First-principles data

According to r2SCAN+rVV10, hexafluoroacetylacetone (enol) adsorbed on bare TiN(100) (coverage 0.86 per nm², intact) (remark: at best metastable, as a reacted form is lower in r2SCAN+rVV10) has a shortest bond length between an C atom of the adsorbate and an Ti atom of the surface of 2.33 angstrom, a shortest bond length between an O atom of the adsorbate and an Ti atom of the surface of 2.01 angstrom, a largest-magnitude change in C-O bond length on adsorption (signed) of 0.163 angstrom, a largest Δr(C–C) upon adsorption of 0.101 angstrom and a largest-magnitude change in O-H bond length on adsorption (signed) of -0.033 angstrom.

At the r2SCAN+rVV10 level, C₂H₂ adsorbed on the clean anatase TiO₂(101) surface (molecular adsorption, coverage 0.86 nm⁻²) shows a shortest bond length between an C atom of the adsorbate and an Ti atom of the surface of 2.80 angstrom, a largest-magnitude change in C-H bond length on adsorption (signed) of 0.008 angstrom and a largest Δr(C–C) upon adsorption of 0.005 angstrom.

At the r2SCAN+rVV10 level, Ti(OtBu)4 adsorbed on bare C54-TiSi2(001) (molecular adsorption, coverage 0.64 nm⁻²) (remark: partly dissociated, with a bond stretched by over 18%; the thin slab distorts; the surface is metastable, as it has a lower form) shows a shortest bond length between an C atom of the adsorbate and an Ti atom of the surface of 2.69 angstrom, a shortest bond length between an Ti atom of the adsorbate and an Si atom of the surface of 2.63 angstrom, a shortest bond length between an H atom of the adsorbate and an Ti atom of the surface of 2.12 angstrom, a shortest bond length between an O atom of the adsorbate and an Ti atom of the surface of 1.97 angstrom, a largest-magnitude change in Ti-O bond length on adsorption (signed) of 0.365 angstrom and a largest-magnitude change in C-O bond length on adsorption (signed) of 0.042 angstrom.

According to rev-vdW-DF2, SiClCH₃ adsorbed on the Si/Ti-terminated Ti₅Si₃(0001) surface (remark: the program warned about an electronic state; some starts fell apart, so it may be short-lived) has a closest C(ads)–Ti(surf) contact of 2.61 angstrom, a closest H(ads)–Ti(surf) contact of 2.10 angstrom, a closest Si(ads)–Ti(surf) contact of 2.43 angstrom, a closest Cl(ads)–Ti(surf) contact of 2.44 angstrom, a longest C-H bond length in the adsorbate of 1.13 angstrom and a C–Si bond length in the adsorbate of 1.92 angstrom.